Within r²SCAN with independent particles and HSE06's gap, at 589 nm, orthorhombic Na2SnI4 in #69 (gap: HSE06, wavelength: 589, thickness: 500) is found to have a refractive index at 589 nm (for photon energies below the direct gap) of 2.49 and a refractive-index anisotropy Δn at 589 nm (when below the direct energy gap) of 0.294.
Within r²SCAN with independent particles and G0W0's gap, at 589 nm, tetragonal KGa5Sn8O16 in #82 (gap: G0W0, wavelength: 589, thickness: 500) is found to have a refractive index at 589 nm (for photon energies below the direct gap) of 1.86 and a refractive-index anisotropy Δn at 589 nm (when below the direct energy gap) of 0.014.
orthorhombic TlNbWO6 in #46 (gap: HSE06, wavelength: 589, thickness: 500) was studied in r²SCAN with independent particles and HSE06's gap, at 589 nm, where its refractive index at 589 nm (for photon energies below the direct gap) equals 2.28 and its refractive-index anisotropy Δn at 589 nm (when below the direct energy gap) equals 0.147.
rhombohedral potassium metaborate in #167 (gap: HSE06, wavelength: 589, thickness: 500) was studied in r²SCAN+rVV10 with independent particles and HSE06's gap, at 589 nm, where its refractive index at 589 nm (for photon energies below the direct gap) equals 1.55 and its refractive-index anisotropy Δn at 589 nm (when below the direct energy gap) equals 0.080.
Within r²SCAN+rVV10 with independent particles and HSE06's gap, at 589 nm, orthorhombic CsRbS in #62 (gap: HSE06, wavelength: 589, thickness: 500) is found to have a refractive index at 589 nm (for photon energies below the direct gap) of 1.99 and a refractive-index anisotropy Δn at 589 nm (when below the direct energy gap) of 0.028.
monoclinic LiPS4 in #12 (gap: HSE06, wavelength: 589, thickness: 500) was studied in r²SCAN+rVV10 with independent particles and HSE06's gap, at 589 nm, where its refractive index at 589 nm (for photon energies below the direct gap) equals 2.21 and its refractive-index anisotropy Δn at 589 nm (when below the direct energy gap) equals 0.388.
cubic scandium oxide (gap: HSE06, wavelength: 589, thickness: 500) was studied in r²SCAN+rVV10 with independent particles and HSE06's gap, at 589 nm, where its refractive index at 589 nm (for photon energies below the direct gap) equals 2.02 and its refractive-index anisotropy Δn at 589 nm (when below the direct energy gap) equals 0.000.
cubic Cs2ScInBr6 in #225 (gap: G0W0, wavelength: 589, thickness: 500) was studied in r²SCAN+rVV10 with independent particles and G0W0's gap, at 589 nm, where its refractive index at 589 nm (for photon energies below the direct gap) equals 1.89 and its refractive-index anisotropy Δn at 589 nm (when below the direct energy gap) equals 0.000.
Cs2AgSbCl6 double perovskite in Fm-3m (gap: HSE06, wavelength: 589, thickness: 500) was studied in r²SCAN+rVV10 with independent particles and HSE06's gap, at 589 nm, where its refractive index at 589 nm (for photon energies below the direct gap) equals 2.22 and its refractive-index anisotropy Δn at 589 nm (when below the direct energy gap) equals 0.000.
Within r²SCAN+rVV10 with independent particles and r²SCAN+rVV10's gap, at 589 nm, orthorhombic CsYCdSe3 in #63 (gap: own, wavelength: 589, thickness: 500) is found to have a refractive index at 589 nm (for photon energies below the direct gap) of 2.58 and a refractive-index anisotropy Δn at 589 nm (when below the direct energy gap) of 0.189.
Within r²SCAN+rVV10 with independent particles and HSE06's gap, at 589 nm, hexagonal actinium chloride in #176 (gap: HSE06, wavelength: 589, thickness: 500) is found to have a refractive index at 589 nm (for photon energies below the direct gap) of 1.86 and a refractive-index anisotropy Δn at 589 nm (when below the direct energy gap) of 0.030.
orthorhombic W2O5Cl2 in #35 (gap: own, wavelength: 589, thickness: 500) was studied in r²SCAN+U+rVV10 with independent particles and r²SCAN+U+rVV10's gap, at 589 nm, where its refractive index at 589 nm (for photon energies below the direct gap) equals 3.06 and its refractive-index anisotropy Δn at 589 nm (when below the direct energy gap) equals 1.636.
triclinic CaTeF6 in #1 (gap: HSE06, wavelength: 589, thickness: 500) was studied in r²SCAN+rVV10 with independent particles and HSE06's gap, at 589 nm, where its refractive index at 589 nm (for photon energies below the direct gap) equals 1.61 and its refractive-index anisotropy Δn at 589 nm (when below the direct energy gap) equals 0.095.
Within r²SCAN+rVV10 with independent particles and HSE06's gap, at 589 nm, monoclinic cesium metaarsenite in #9 (gap: HSE06, wavelength: 589, thickness: 500) is found to have a refractive index at 589 nm (for photon energies below the direct gap) of 1.85 and a refractive-index anisotropy Δn at 589 nm (when below the direct energy gap) of 0.074.
Within r²SCAN+rVV10 with independent particles and HSE06's gap, at 589 nm, SiSe2 in I-42d (gap: HSE06, wavelength: 589, thickness: 500) is found to have a refractive index at 589 nm (for photon energies below the direct gap) of 2.64 and a refractive-index anisotropy Δn at 589 nm (when below the direct energy gap) of 0.086.
triclinic SiClF2 in #2 (gap: HSE06, wavelength: 589, thickness: 500) was studied in r²SCAN with independent particles and HSE06's gap, at 589 nm, where its refractive index at 589 nm (for photon energies below the direct gap) equals 1.66 and its refractive-index anisotropy Δn at 589 nm (when below the direct energy gap) equals 0.215.
Within r²SCAN with independent particles and HSE06's gap, at 589 nm, gallium phosphide (gap: HSE06, wavelength: 589, thickness: 500) is found to have a refractive index at 589 nm (for photon energies below the direct gap) of 3.24 and a refractive-index anisotropy Δn at 589 nm (when below the direct energy gap) of 0.000.
trigonal sodium hexafluorohafnate in #162 (gap: HSE06, wavelength: 589, thickness: 500) was studied in r²SCAN with independent particles and HSE06's gap, at 589 nm, where its refractive index at 589 nm (for photon energies below the direct gap) equals 1.43 and its refractive-index anisotropy Δn at 589 nm (when below the direct energy gap) equals 0.004.
rhombohedral HoBiCd2O6 in #146 (gap: HSE06, wavelength: 589, thickness: 500) was studied in PBE with independent particles and HSE06's gap, at 589 nm (remark: 4f levels left out), where its refractive index at 589 nm (for photon energies below the direct gap) equals 2.25 and its refractive-index anisotropy Δn at 589 nm (when below the direct energy gap) equals 0.050.
Within r²SCAN+rVV10 with independent particles and G0W0's gap, at 589 nm, HgGaBSe4 in Pc (gap: G0W0, wavelength: 589, thickness: 500) is found to have a refractive index at 589 nm (for photon energies below the direct gap) of 3.04 and a refractive-index anisotropy Δn at 589 nm (when below the direct energy gap) of 0.261.